Computed values

## Cu3Au-type MnNi₃, +1% uniaxial strain along [001]
r2SCAN+rVV10 results
density of electronic states g(E) within roughly 0.2 eV on either side of the Fermi level: 0.486 states/eV per atom
average Fermi velocity: 4.659 10⁵ m/s
electron spin polarization in an energy window around EF: -26.35 %
highest spin magnetic moment among all atomic sites: 3.603 μ_B
E_strain: 0.584 meV per atom
uniaxial stress σ (positive in tension): 1.761 GPa
experiment: unstrained MnNi3 (Pm-3m): ordered moment 3.18 μB (powder, for Mn, ordered, W = 0.905, neutron diffraction)

## rhombohedral InGaSb₂ (#160)
MS-PBEl results
density of electronic states g(E) within roughly 0.2 eV on either side of the Fermi level: 0.035 states/eV per atom

## cubic MnPd₂Pb (#225), +2.4% biaxial strain in the (001) plane, other dimensions held
r2SCAN results
density of electronic states g(E) within roughly 0.2 eV on either side of the Fermi level: 0.453 states/eV per atom
average Fermi velocity: 7.058 10⁵ m/s
electron spin polarization in an energy window around EF: 0.30 %
highest spin magnetic moment among all atomic sites: 4.459 μ_B
E_strain: 12.55 meV per atom
mean biaxial stress (tension positive): 4.579 GPa

## CuSn3O4 (Pmm2)
HSE06 results
density of electronic states g(E) within roughly 0.2 eV on either side of the Fermi level: 0.146 states/eV per atom